Crystal  Space group  System  Theory  Substitutional energy [eV]
ScAgGa  P63/mmc  Hf substituting for Sc, 1 in 12  HSE06  0.68